GGA-PBEsol predicts that Al2PAs [R3m] has an elastic constant C13 of 42.18 GPa, an elastic constant C33 of 153.3 GPa, an elastic constant C44 of 37.41 GPa, a Poisson's ratio (Hill average) of 0.273, a Vickers hardness (empirical estimate) of 6.415 GPa and a longitudinal speed of sound in a polycrystal of 6.659 km/s.

GGA-PBEsol gives B4As3N [P-43m] a bulk modulus of 169 GPa.

GGA-PBEsol predicts that HfTiN2 [R3m] has a phonon-limited resistivity at 300 K of 23 μΩ cm.

LDA gives Na3YLu2S6 [C2/m] a hole mass (harmonic mean over directions) of 0.480 m_e, a highest zone-centre vibration of the computed cell of 287.3 cm⁻¹ and an energy of mixing from NaYS2 and NaLuS2 in the R-3m structure of 0.962 meV/atom.

HSE06@PBE predicts that AlBPSb [P3m1] (on the lattice of GaBPSb) has a theoretical smallest direct gap of 1.844 eV.

GLLB-SC predicts that zinc-blende cadmium telluride ((001) in-plane biaxial strain of +1%) has a theoretical band gap of 1.3 eV. In experiments on unstrained CdTe (F-43m), the band gap is 1.5 eV (bulk).

LDA predicts that zinc-blende AlAs [F-43m] (+3% uniaxial strain along [110], other dimensions held) has an energy relative to the unstrained cell of 8.310 meV/atom and a uniaxial stress, positive in tension of 3.888 GPa.

r²SCAN gives Y2ScInN4 [R-3m] (remark: doubtful: it includes the strain energy of another functional's geometry) an energy of formation of -1.5 eV/atom.